DFT results

r²SCAN gives tetragonal La2Cu4Al3Sn in P-4m2 a calculated band gap in the presence of spin-orbit coupling of 0.00 eV.
r²SCAN predicts that tetragonal V4MoMn5 in P4/mmm has a worst-axis resistivity scaling figure of merit ρ_0 × λ of 14.8 ×10⁻¹⁶ Ω m² and a spin polarisation of the current of 24 %.
r2SCAN+rVV10 gives trigonal BaSr3Cu4 in P3m1 a shortest Cu–Cu distance of 2.48 angstrom, a NN Sr–Cu separation of 3.17 angstrom and a NN Ba–Cu separation of 3.28 angstrom.
r²SCAN gives tetragonal Y2ScRu5B2 in P4/mbm a 4d-projected electron count per Y site in the occupied bands of 2.1, an Y 4d-band center vs. E_F (occupied states) of -2.23 eV, a 3d-projected electron count per Sc site in the occupied bands of 1.8, a Sc 3d-band center vs. E_F (occupied states) of -1.53 eV, a 4d-projected electron count per Ru site in the occupied bands of 7.3 and a Ru 4d-band center vs. E_F (occupied states) of -1.99 eV.
r2SCAN+U gives La2Mn2O7 in Fd-3m an EFG V_zz (La) of -20.4 ×10²¹ V/m², an asymmetry parameter of the electric field gradient at La of 0.00, a magnitude of e²qQ/h at the La site of 102 MHz, a highest-frequency La NQR line of 21.8 MHz, an EFG V_zz (Mn) of 1.73 ×10²¹ V/m² and an asymmetry parameter of the electric field gradient at Mn of 0.00.
r²SCAN gives rhombohedral Cu4BiP10 in R3m an average interband ε₂ between 800 and 2500 nm of 9.9.
r²SCAN predicts that monoclinic Mg2Pd8Bi in C2/m has a Pd 4d contribution to N(E_F) in states per eV per Pd atom of 0.27, a Bi 6s contribution to N(E_F) in states per eV per Bi atom of 0.11 and a Bi 6p contribution to N(E_F) in states per eV per Bi atom of 0.43.
r²SCAN predicts that orthorhombic Pd2Pt7GaSb2 in Cmmm has a worst-axis resistivity scaling figure of merit ρ_0 × λ of 24.1 ×10⁻¹⁶ Ω m².
r2SCAN+rVV10 predicts that triclinic Rb2TiSe2S in P-1 has an atomic volume of 33.2 A^3/atom.
r2SCAN+U+rVV10 predicts that trigonal V2(OH)2BrCl in P3m1 has an EFG V_zz (Br) of 11.7 ×10²¹ V/m², an asymmetry parameter of the electric field gradient at Br of 0.09, a magnitude of e²qQ/h at the Br site of 87.1 MHz, a highest-frequency Br NQR line of 43.6 MHz, an EFG V_zz (Cl) of 1.91 ×10²¹ V/m² and an asymmetry parameter of the electric field gradient at Cl of 0.26.
r²SCAN predicts that monoclinic CrTi2Se4 in C2/m has a plasma energy of 1.00 eV, a square root of the mean-square Fermi velocity of 1.92 ×10⁵ m/s, a product of resistivity and mean free path of 104 ×10⁻¹⁶ Ω m², a smallest intraband plasma frequency of 0.79 eV, a largest principal plasma frequency of 1.15 eV and a resistivity–mean free path product along the best axis of 77.4 ×10⁻¹⁶ Ω m².
r²SCAN gives orthorhombic Ir2GeSi in Pmn21 a NN Ir–Si separation of 2.42 angstrom and a NN Ir–Ge separation of 2.46 angstrom.
r2SCAN+rVV10 predicts that triclinic C13H12N2O3 in P-1 has a ratio of bulk modulus to shear modulus of 2.15, a longitudinal wave velocity of 3.93 km s⁻¹, a transverse sound velocity of 2.11 km s⁻¹, a Debye-averaged speed of sound of 2.35 km s⁻¹, a characteristic Debye temperature Θ of 338 K and a minimum lattice thermal conductivity of 1.1 W/mK.
r²SCAN predicts that monoclinic Sr3Au8Al3 in C2/m has a density of states at the Fermi energy of 0.38 per eV per atom.
HSE gives monoclinic CdAl2Se2S2 in C2 a calculated band gap of 3.34 eV.
HSE predicts that SrMgF4 in Cmc21 has a calculated band gap of 9.12 eV.
r²SCAN gives LiScPd2 in P4/mmm a colour parameter L* of 78, an a* value of 1, a CIE 1976 b* coordinate of 1 and a chroma in the CIE L*a*b* colour space of 2.
HSE gives hexagonal Ba7H12Br2 in P-6 a calculated band gap of 4.40 eV.
r²SCAN gives orthorhombic MoNi6Sb in Pmm2 a ħω_p (intraband, unscreened) of 3.18 eV, a lowest principal unscreened plasma frequency of 2.59 eV, a lowest plasmon energy of 14.84 eV, a plasmonic quality factor −ε_1/ε_2 at 633 nm of 0.10, a solar absorptance at zero transmittance of 36 % and a fraction of daylight transmitted by a 10-nm-thick film of 13 %.
Experimentally, SrTiO3 (Pm-3m) has a bulk modulus of 174 GPa. r²SCAN predicts that monoclinic SrTiO3 in P21/m has a first-order pressure coefficient of the electronic gap of 39.8 meV/GPa, a calculated bandgap volume deformation potential α_V of -2.76 eV and an incompressibility K of 69.3 GPa.
r2SCAN+rVV10 gives Sb4S3 in R-3m an imaginary part of the dielectric constant due to interband transitions at 3 eV of 25 and an imaginary part of the dielectric constant due to interband transitions at 5 eV of 6.9.
r2SCAN+rVV10 predicts that tetragonal Mg2SiTe4 in I-42m has an atomic volume of 33.9 A^3/atom.
r²SCAN gives Gd3ScO6 in R-3 a shear modulus of 61.6 GPa, an elastic modulus of 162 GPa, a Poisson ratio of 0.32, a mass density of 6.93 g/cm^3, an incompressibility K of 149 GPa and a universal anisotropy factor A_U of 0.31.
r²SCAN predicts that trigonal HfZrO in P3m1 has an EFG V_zz (Hf) of 5.50 ×10²¹ V/m², an asymmetry parameter of the electric field gradient at Hf of 0.00, a magnitude of e²qQ/h at the Hf site of 448 MHz, a highest-frequency Hf NQR line of 96.0 MHz, an EFG V_zz (Zr) of 1.14 ×10²¹ V/m² and an asymmetry parameter of the electric field gradient at Zr of 0.00.